DFT results

Q: What does r2SCAN meta-GGA give for MnCoPd2Ni8 [I4mm, #107]?
A: The magnetic moment is 1.00 μ_B/atom.

Q: What does r2SCAN meta-GGA give for CoNi3 [P-6m2]?
A: The magnetic moment is 1.00 μ_B/atom.
In experiments on Co0.25Ni0.75 (alloy, fcc, Fm-3m), the saturation moment per atom is 0.876 μB (298 K).

Task: estimate the HSE06 hybrid DFT result for a free-standing 2D crystal of MoVSe2Te2 [Pm, #6] (1-layer slab).
Answer: magnetic moment 0.17 μ_B/atom

Task: estimate the r2SCAN meta-GGA result for Fe6Co [I4/mmm].
Answer: magnetic moment 2.53 μ_B/atom